DFT results

At the DFT (PBEsol) level, ordered Sc0.6Al0.4N (No. 12) shows a mh* (harmonic average over directions) of 0.412 mₑ.

According to PBE+D3, NaAgClBr (No. 160) has a mh* (harmonic average over directions) of 1.219 mₑ, a polycrystalline shear modulus in the Voigt-Reuss-Hill approximation of 9.18 GPa, a polycrystalline Young's modulus (Hill) of 25.02 GPa, an elastic constant C11 of 42.35 GPa and an elastic constant C12 of 24.02 GPa.

According to TPSS, ScInO3 (No. 161) (under biaxial strain of +1.5% in the (10-10) plane) has a mh* (harmonic average over directions) of 1.784 mₑ.

At the r2SCAN meta-GGA level, ordered Zr0.5Ti0.5O2 (No. 65) shows a mh* (harmonic average over directions) of 1.933 mₑ.

At the DFT (PBEsol) level, MgZn3O4 (Pm) shows a mh* (harmonic average over directions) of 0.626 mₑ.

According to DFT (PBE), Sc2Y3GaN6 (No. 99) (remark: doubtful: the gap is so narrow that the bands may be inverted) has a mh* (harmonic average over directions) of 0.360 mₑ.

According to r2SCAN meta-GGA, AlGa2N3 (No. 119) has a mh* (harmonic average over directions) of 0.526 mₑ.

At the DFT (PBE) level, Ga2Ge2O7 (No. 227) shows a mh* (harmonic average over directions) of 1.596 mₑ, a polycrystalline shear modulus in the Voigt-Reuss-Hill approximation of 49.31 GPa, a polycrystalline Young's modulus (Hill) of 136.6 GPa, an elastic constant C11 of 422.7 GPa and an elastic constant C12 of 85.81 GPa.

According to DFT (PBE), ordered Zr0.25Ti0.75O2 (No. 8) (+2.4% biaxial strain in (100), no Poisson relaxation) (remark: doubtful) has a mh* (harmonic average over directions) of 7.362 mₑ.

At the DFT (PBEsol) level, PbLa2SnO6 (No. 146) shows a mh* (harmonic average over directions) of 1.990 mₑ.

At the r2SCAN meta-GGA level, cubic perovskite KPbBr3 shows a mh* (harmonic average over directions) of 0.168 mₑ, a polycrystalline shear modulus in the Voigt-Reuss-Hill approximation of 8.32 GPa, a polycrystalline Young's modulus (Hill) of 22.11 GPa, an elastic constant C11 of 52.44 GPa and an elastic constant C12 of 6.20 GPa.

According to DFT (PBEsol), ordered Ga0.5Al0.5As (No. 8) (uniaxial [100] strain of -0.8%) has a mh* (harmonic average over directions) of 0.158 mₑ, an energy relative to the unstrained structure of 0.566 meV atom⁻¹ and a uniaxial stress (+ tensile, − compressive) of -0.975 GPa.

According to mBJ, LiNbO3 (Pm-3m) (remark: doubtful) has a mh* (harmonic average over directions) of 1.843 mₑ.

According to r2SCAN meta-GGA, LiLaHfTiO6 (No. 216) (at 10 GPa) (remark: doubtful) has a mh* (harmonic average over directions) of 1.380 mₑ.

At the DFT (PBEsol) level, Na2La2Si3O10 (No. 139) (under biaxial strain of -2.4% in the (001) plane) shows a mh* (harmonic average over directions) of 1.240 mₑ, an energy relative to the unstrained structure of 14.78 meV atom⁻¹ and a mean in-plane normal stress in the tension-positive convention of -9.713 GPa.

At the DFT (PBEsol) level, CdInGaSe4 (No. 82) (under biaxial strain of -1.5% in the (110) plane) shows a mh* (harmonic average over directions) of 0.224 mₑ, an energy relative to the unstrained structure of 2.933 meV atom⁻¹ and a mean in-plane normal stress in the tension-positive convention of -1.189 GPa.

At the DFT-LDA level, ordered Al0.5Ga1.5O3 (No. 146) (under biaxial strain of -1.5% in the (0001) plane) shows a mh* (harmonic average over directions) of 1.359 mₑ, an energy relative to the unstrained structure of 6.725 meV atom⁻¹ and a mean in-plane normal stress in the tension-positive convention of -7.915 GPa.

According to DFT-LDA, a two-dimensional crystal of PbSnO2 (ε_biax = +0.8% in plane) has a mh* (harmonic average over directions) of 3.734 mₑ.

At the DFT (PBEsol) level, Cd3Mg4S4Se3 (No. 160) (under biaxial strain of +1.2% in the (11-20) plane) (remark: doubtful: the differences between the cells may be largely numerical noise or rounding) shows a mh* (harmonic average over directions) of 0.434 mₑ.

According to DFT (PBE), GeSiN2O (No. 4) (under biaxial strain of +2.25% in the (100) plane) (remark: doubtful) has a mh* (harmonic average over directions) of 6.575 mₑ and an energy relative to the unstrained structure of 9.395 meV atom⁻¹.

At the r2SCAN meta-GGA level, Sc2GaAlO6 (P-6m2) shows a mh* (harmonic average over directions) of 1.165 mₑ.

According to DFT (PBEsol), LuBiAl2O6 (No. 123) (remark: doubtful) has a mh* (harmonic average over directions) of 1.051 mₑ.

At the DFT (PBEsol) level, In2Ga3AlN6 (No. 8) (under biaxial strain of +3% in the (001) plane) shows a mh* (harmonic average over directions) of 0.468 mₑ, an energy relative to the unstrained structure of 19.10 meV atom⁻¹ and a mean in-plane normal stress in the tension-positive convention of 7.994 GPa.

At the DFT (PBE) level, ordered InGa0.5Al0.5O3 (No. 146) shows a mh* (harmonic average over directions) of 1.957 mₑ.